DFT results

- S-doped Cu Σ19(331) grain boundary (interstitial site 1 + large-volume substitutional site): PET-MAD (a learned potential) mean segregation energy ΔE_seg per point defect -0.23 eV, grain-boundary free volume 2.82 Å
- Si0.5Ge0.5/amorphous Ti0.33(Si,Ge)0.67 interface (sample 3) with Ga in place of Si at site 1 of layer 1 (neighboring atoms: 1 Ge and 3 Si): r²SCAN volume expansion caused by the dopant 0.920 Å³, residual energy (dopant removed) 0.00058 eV, magnitude of the residual volume change ΔV_res after dopant removal 0.18 Å³
- B_Ge at the a-Ti0.50(Si,Ge)0.50/Si0.5Ge0.5 interface (wide sample 6, plane 1, site 6, neighbors: 1 Ti, 1 Ge, 2 Si): a tunnelling model on HSE06 + SOC log10 of the specific contact resistivity in Ω·cm² -9.02
- site-to-site hopping of boron along the Si⁰–Si²⁺–O linkage at the SiO2/Si(001) boundary (model A, entry 28, Si–Si bond of 2.35 Å, Si–O–Si bond angle of 141°): HSE06 final-state energy relative to the initial state of the hop -0.02 eV
- the insertion of AlH into H3Si-SH: CCSD(T) at the basis limit BE of the complex 26.94 kJ mol⁻¹, insertion activation energy ΔE‡ 39.62 kJ mol⁻¹, ΔE_rxn -181.09 kJ mol⁻¹
- O-covered Rh(111) under a strain of +3%: HSE06 (our DFT code, free layers: 2, k points: 16, layers: 4) adsorption energy of oxygen at a coverage of 1/4 ML -2.16 eV, ΔΦ at 1/4 ML 0.73 eV
- the insertion of CCl(NH2) into H3Si-SiH3: CCSD(T) (Psi4, basis: cc-pV(T+d)Z) insertion activation energy ΔE‡ 47.00 kJ mol⁻¹
- O2 on a Ru monolayer on Re(0001) with 3/4 ML of preadsorbed O: HSE06 (our DFT code) energy barrier for O2 dissociation 0.80 eV, ΔE for dissociative adsorption of O2 -3.33 eV, surface work function (WF) before interaction with the incident O2 6.65 eV
- substitutional Sb on Si site 4 (3 Ti and 2 Si neighbors) in layer 2 of the a-Ti0.50Si0.50/Si interface (sample 11): r²SCAN (VASP, relaxed) bulk-to-site segregation energy -1.49 eV, electron barrier height shift -0.128 eV, volume expansion caused by the dopant 7.12 Å³
- P diffusion step Si(2+)–O–Si(2+) at the interface of SiO2 with (110)-oriented silicon (structural model A, across 24, θ(Si–O–Si) = 146°): HSE06 formation energy with respect to the atom in crystalline silicon 3.95 eV, final-state energy relative to the initial state of the hop 0.860 eV, migration barrier height ΔEm 1.09 eV
- oxygen on Re(0001) at -3% strain: BEEF-vdW (VASP, free layers: 2, layers: 4) adsorption energy of oxygen at a coverage of 1/4 ML -3.20 eV, incremental adsorption energy of O from 1/4 to 1/2 ML coverage -3.05 eV, energy of adsorption of additional oxygen from 1/2 up to 1 monolayer coverage -2.66 eV
- Cu Σ11(113) GB (3× supercell) with C substituted at its most open site and a vacancy at its most compressed site: r²SCAN (CP2K, on a learned potential's structure, mesh ang: 28, transmission mesh ang: 130) GB resistance-area product (RA) 0.487 fΩ m²
- H3Si–SiH3 bond insertion by GeH2: CCSD(T) (PySCF, basis: cc-pV(T+d)Z) ΔE_rxn -176.58 kJ mol⁻¹
- O2 on a clean Pt monolayer on Ru(0001): r²SCAN (VASP, free layers: 2, k points: 12, layers: 4) energy barrier for O2 dissociation 0.90 eV, ΔE for dissociative adsorption of O2 -0.65 eV, surface work function (WF) before interaction with the incident O2 5.52 eV
- Σ19(331) Cu grain boundary with O at interstitial sites 1 and 2: r²SCAN grain-boundary free volume 1.16 Å, GB resistance-area product (RA) 0.642 fΩ m²
- ruthenium (20-21) grain boundary containing interstitial oxygen (site 1) and interstitial carbon (site 2): LDA (CP2K, on a learned potential's structure) GB resistance-area product (RA) 0.786 fΩ m²
- arsenic jump along Si(1+)-Si(1+)-O in model A of the SiO2/Si(110) interface (entry 29: Si-Si distance 2.38 Å, Si-O-Si angle 143°) with an applied strain of -1.2%: r²SCAN (VASP, relaxed, arrangements: 3, force limit: 0.015) final-state energy relative to the initial state of the hop 0.780 eV
- O adsorbed on monolayer Pd on Ru/Rh(111): the mean of r²SCAN and BEEF-vdW adsorption energy of oxygen at a coverage of 1/4 ML -0.75 eV, incremental adsorption energy of O from 1/4 to 1/2 ML coverage -0.07 eV, surface–subsurface layer swap energy with adsorbed O -0.26 eV per atom
- O-covered Ir–Re–Ir(111) surface under a strain of +4%: the mean of r²SCAN and BEEF-vdW adsorption energy of oxygen at a coverage of 1/4 ML -1.62 eV, incremental adsorption energy of O from 1/4 to 1/2 ML coverage -1.18 eV, surface–subsurface layer swap energy with adsorbed O -0.29 eV per atom
- Σ7(123) molybdenum grain boundary with sulfur replacing the host atom at the small-volume site in a 2-fold cell: LDA (Quantum ESPRESSO, on a learned potential's structure, mesh ang: 32) mean segregation energy ΔE_seg per point defect -2.00 eV, boundary energy γ 1.21 J m⁻²
- Ru grain boundary on (10-13) with interstitial hole 1 occupied by C: r²SCAN (our DFT code, on a learned potential's structure, mesh ang: 32) mean segregation energy ΔE_seg per point defect -1.11 eV
- oxygen on a monolayer of Pt on Au on Ag(111) at +2% strain: the mean of r²SCAN and BEEF-vdW adsorption energy of oxygen at a coverage of 1/4 ML -1.72 eV, perpendicular O–substrate stretch at θ = 1/4 ML 345 cm-1, surface–subsurface layer swap energy with adsorbed O 0.41 eV per atom
- C for Si in plane 2 (site 4, with 1 Ti and 4 Si as neighbours) at a contact of amorphous Ti0.50Si0.50 on Si, sample 7: HSE06 + SOC bulk-to-site segregation energy 0.31 eV, electron barrier height shift 0.137 eV
- substitutional Se on Si site 3 (3 Ti and 3 Si neighbors) in layer 2 of the a-Ti0.50Si0.50/Si interface (sample 11): HSE06 + SOC bulk-to-site segregation energy -1.92 eV, electron barrier height shift -0.058 eV
- (10-13) grain-boundary interface in ruthenium: LDA (CP2K, on a learned potential's structure, mesh ang: 28, transmission mesh ang: 130) GB resistance-area product (RA) 0.312 fΩ m²
- a (21-30) grain boundary in Ru, second form, with S in hole 1 and O in hole 3: r²SCAN (our DFT code, on a learned potential's structure) GB resistance-area product (RA) 1.335 fΩ m²
- Σ = 7 (123) CSL boundary in molybdenum with one loose-site atom missing per 2-fold cell: r²SCAN grain-boundary free volume 0.595 Å, GB resistance-area product (RA) 0.828 fΩ m²
- a-Ti0.50(Si,Ge)0.50/Si0.5Ge0.5 contact sample no. 6 with As_Ge at film site no. 6 (5 Ti + 2 Si coordination): r²SCAN (VASP, unrelaxed, k points: 2) bulk-to-site segregation energy -1.10 eV, electron barrier height shift -0.013 eV
- formation of FH2Si–CH(NH2)–Cl by insertion of CH(NH2) into FH2Si–Cl: CCSD(T) (PySCF, jul-cc-pV(D+d)Z) BE of the complex 4.14 kJ mol⁻¹
- a-Ti0.33(Si,Ge)0.67/Si0.5Ge0.5 contact sample no. 3 with P_Ge at film site no. 3 (4 Ti + 2 Si coordination): HSE06 (our DFT code, unrelaxed) bulk-to-site segregation energy -0.98 eV, electron barrier height shift -0.154 eV
- B hopping along O-Ge(for Si⁴⁺)-O in amorphous SiO2, model A (around 76: Si-O-Si 137° and 158°) with charge +1: HSE06 E_form vs. the atom in crystalline Si and a host of equal charge -3.63 eV
- silicon contacted by amorphous Ti0.50Si0.50 (sample 14) with As in place of Si at site 4 of plane 5 (4 neighboring Si atoms): r²SCAN (our DFT code, on VASP's structure, cells: 2) bulk-to-site segregation energy -0.36 eV, electron barrier height shift -0.774 eV